B5Ir4 [P63/mmc]
functional: r2SCAN
volume per atom: 10 Å^3/atom